Computed values

We ran r2SCAN+rVV10 on a neutral Sr monovacancy in Sr$_2$MoAlO$_6$ in No. 225 (40-atom supercell) and found that its density of states within about 0.4 eV of the Fermi level is 0.259 states/eV per atom, its spin polarisation near the Fermi level is 70.92 %, its net spin moment of the cell is 2.011 μB and its largest spin moment on one atom is 0.457 μB.

When YZr$_3$C$_2$S$_2$ in No. 156 is calculated with DFT-PBEsol, the density of states within about 0.4 eV of the Fermi level is 0.303 states/eV per atom.

When Ca substituting for La in LaFe in R-3m (1 in 14) is calculated with DFT (r2SCAN), the density of states within about 0.4 eV of the Fermi level is 1.066 states/eV per atom, the spin polarisation near the Fermi level is -35.68 %, the net spin moment of the cell is 26.53 μB and the largest spin moment on one atom is 2.696 μB.

When Sc at the Zr position in ZrZn$_3$ in No. 221 (1 of 8 replaced) is calculated with HSEsol, the density of states within about 0.4 eV of the Fermi level is 0.521 states/eV per atom.

When a neutral Na monovacancy (6-fold site) in CsNa$_2$Bi in No. 164 (32-atom supercell) is calculated with DFT-PBEsol, the density of states within about 0.4 eV of the Fermi level is 0.671 states/eV per atom.

We ran OFR2 on Mg$_2$GdAg in No. 139 and found that its density of states within about 0.4 eV of the Fermi level is 0.628 states/eV per atom and its largest spin moment on one atom is 6.830 μB.

We ran DFT-PBEsol on a neutral Ag monovacancy in AgAuSn in No. 216 (24-atom supercell) and found that its density of states within about 0.4 eV of the Fermi level is 0.396 states/eV per atom.

When FeCoSb$_4$ in No. 10 is calculated with DFT (r2SCAN), the density of states within about 0.4 eV of the Fermi level is 0.347 states/eV per atom, the spin polarisation near the Fermi level is -34.31 % and the largest spin moment on one atom is 0.817 μB.